Calculated properties

amorphous Si3N4 surface with 4.3 F/nm² and 4.3 NH/nm², etch step (*N)2SiF2 + HF(g) + NH3(g) → (*N)SiF3 + *NH + NH3(g) (HF breaking the Si-N back bond, with NH3 as the proton's relay; once the site has reacted with 1 HF), at the Si that starts bonded to F at 1.58, F at 1.58, N at 1.72 and N at 1.74 Å, whose 1.72 Å bond breaks, 1.16 nm² cell by r2SCAN+rVV10 (remark: not checked against measurements; a better way to the gas may need less; its edge-sharing tetrahedra may be unusually reactive; one patch of a glass that a learned potential made; one site of one small amorphous model; the surface is metastable, as it has a lower form) -> E_des of the gaseous product 0.44 eV
a-SiO2 with Si-CH3 species at an areal density of 4.1 nm⁻², etch step (*O)2Si(CH3)2 + HF(g) + HF(g) → (*O)SiF(CH3)2 + *OH + HF(g) (HF breaking the Si-O back bond, with a second HF as the proton's relay), at the Si that starts bonded to O at 1.64, O at 1.65, C at 1.84 and C at 1.85 Å, whose 1.65 Å bond breaks, 1.45 nm² cell by HSE06-D3(BJ)//r2SCAN+rVV10 with a ωB97M-V cluster correction (remark: not checked against measurements; a better way to the gas may need less; may include the release of crowding strain; one patch of a glass that a learned potential made; one site of one small amorphous model) -> E_des of the gaseous product 0.18 eV
(111)-oriented silicon in which every top surface atom carries one H atom, etch step (*Si)3Si• + Br2(g) → (*Si)3SiBr + Br(g) (the dangling bond taking Br from Br2), 1.15 nm² cell by RPBE//r2SCAN+rVV10 (remark: not checked against measurements) -> E_des of the gaseous product 0.23 eV
H-covered Si(001)-2×1, with its top two layers of Ge, reaction H* + H* → H2(g) (recombinative desorption; both atoms leave one Ge atom) with both atoms from the first of two neighbouring top atoms that aren't dimerised (GeH-H and GeH-H), 2.36 nm² cell by ωB97M-V//r2SCAN+rVV10 with a CCSD(T) cluster correction (remark: not checked against measurements; includes a rearrangement after desorption) -> desorption energy of the volatile product -0.19 eV